Compound, System, Method, Remark, Result
α-cristobalite SiO2(101) with 4.9 single silanols per nm², "etch step (*O)3SiF + H2O(g) → (*O)2SiF(OH) + *OH (H2O breaking the Si-O back bond), 1.63 nm² cell", r²SCAN+rVV10, this method missed its lab check on barriers; a higher saddle may lie on the way, activation energy from the adsorbed state 1.70 eV; transition-state energy vs. reactants at infinite separation 1.00 eV; backward reaction barrier 0.59 eV
F_O defect in melt-quenched amorphous InGaZnO4 (quench rate: 270 K/ps), "O site with bonds of 1.87 Å to Ga, 2.03 and 2.05 Å to Zn and 2.26 Å to In before substitution", HISS, a learned potential made the glass; not checked against measurements; one site in one model; includes a lasting rearrangement of the glass, E_CBM - E(-/+) -0.07 eV
pristine Ru(0001), "reaction [C4H9S]* + Hf(NEtMe)4 → NEtMe* + [C4H9S]Hf(NEtMe)3 (Hf(NEtMe)4 = tetrakis(ethylmethylamido)hafnium) at a full inhibitor layer of butanethiol (bound by BuSH → C4H9S* + ½ H2; 5.7 per nm²), less one molecule per cell,, cell footprint 1.57 nm²", rev-vdW-DF2//r²SCAN+rVV10, "not checked against measurements; from a constrained structure, not a true saddle", ETS − E(separated reactants) 5.62 eV; activation barrier from the adsorbed state 6.25 eV
silicon replacing hafnium paired with a vacancy of oxygen at the 180-degree domain wall on (010) in polar orthorhombic (Pca21) Hf0.5Zr0.5O2, "tetragonal distortion in antiphase across a Pbca-like boundary, polar layers not offset, cation planes alternating along the c axis, net charge 0, pair at nonpolar parent coordinates (0, 0, 0) and (0.25, -0.25, 0.25), O site of coordination number 3, 53 Å² of boundary per pair, boundary motion with O traversing the cation plane", LDA on r²SCAN+rVV10 geometries, not checked against measurements, "DW migration barrier, defect-free, same wall area 0.766 eV"
pristine Mo(110), "reaction [C5H7O2]* + Ru(tmm)(CO)3 → [C5H7O2]Ru(tmm)(CO)2* + CO (Ru(tmm)(CO)3 = tricarbonyl(trimethylenemethane)ruthenium) at a full inhibitor layer of acetylacetone (enol) (bound by Hacac → C5H7O2* + ½ H2; 3.3 per nm²), less one molecule per cell,, cell footprint 1.54 nm²", rev-vdW-DF2//r²SCAN+rVV10, "not checked against measurements; from a constrained structure, not a true saddle; the constraint may raise the top", ETS − E(separated reactants) 0.88 eV; activation barrier from the adsorbed state 1.28 eV
Si, "zinc-zinc pair (Zn_Si–Zn_Si), charge +1, spin 1/2, about C2h symmetry, nucleus: Si with 4 Si at 2.35 to 2.36 Å, 5.9 Å from the atom with the most spin, mean of 4 alike", PBEsol on HSE06 geometries, "probably depends on the cell's size; sensitive to the k-mesh; rough, as it's sensitive to the k-mesh; the isotropic part lacks core polarization", ²⁹Si isotropic hyperfine coupling constant -1.15 MHz; ²⁹Si anisotropic hyperfine parameter b (with A∥ = a + 2b) -1.10 MHz
"AlMe3 adsorbed on Si0.5Ge0.5(100)-(2×1), with one H on each dimer atom", "molecular adsorption, coverage 0.82 nm⁻²", r²SCAN+rVV10, "one random arrangement of the alloy; at best metastable, as a reacted form is lower in r2SCAN+rVV10", closest bonding distance of adsorbate Al to surface H 1.98 Å; largest change in d(Al–C) from the free to the adsorbed molecule 0.015 Å
α-PbO2 phase of TiO2 with 1 Ba substituting for Ti and 2 F for O per 8-formula-unit cell, "lowest in energy of the arrangements tried, cell shape and volume relaxed, space group P1", r²SCAN+rVV10, not checked against measurements; the α-PbO2-type cell is partly reconstructed; the α-PbO2-type cell's phonons weren't tested, average Ti bond length 1.899 Å; effective coordination number of Ti 4.9; average Ba bond length 2.700 Å; effective coordination number of Ba 8.6
Nb at the coincidence interface of Mo(001) with TiN(001), "one solute atom per 0.79 nm², matched at 8:9 surface cells, rotated by 45°, TiN strained by -0.7% and -0.7%", RPBE, "not checked against measurements; an idealized interface, with no sites tried inside the TiN", energy change on moving the solute from a substitutional site in bulk Mo to the most stable segregation site -0.52 eV
monoclinic ZrO2, "vacancy-carbon pair (V_O–C_O), defect charge 0, O sites with CN = 3 (host O–Zr 2.05–2.16 Å) and CN = 4 (host O–Zr 2.15–2.27 Å)", r²SCAN, -, Bader charge on a single Zr atom at 3.2 Å from the defect centre 2.55 e; Bader charge on a single Zr atom at 3.3 Å from the defect centre 2.59 e; Bader charge on a single O atom at 3.3 Å from the defect centre -1.35 e; Bader charge on a single O atom at 3.4 Å from the defect centre -1.31 e; Bader charge on a single O atom at 4.0 Å from the defect centre -1.36 e; Bader charge on a single O atom at 4.8 Å from the defect centre -1.30 e
"N in place of O in the a-HfO2 stack between TiN(001) electrodes, with an added 5.2 O/nm²", "interface 1, a-HfO2 side, 4.7 Å from the electrode's surface plane, site bonded to 3 Hf, 8.6×10¹³ /cm²", HSE06, one site in one model; includes a wider rearrangement of the stack; not checked against measurements, formation energy with the electron reservoir at the electrode Fermi level and N2 and O2 molecules as the atomic reservoirs 4.10 eV
"fluorinated monoclinic HfO2(001), with 7.6 bridging F per nm²", "recoil ejection of F from the surface, outermost surface F, 2-fold coordinated to Hf, one run after a 8.735 eV kick straight out along the normal, lateral cell area 1.06 nm², 0 K", r²SCAN molecular dynamics, the fragment may still share charge with the slab where its flight was stopped, magnetisation integrated within the F's atomic spheres at t = 55.83 fs 0.34 μB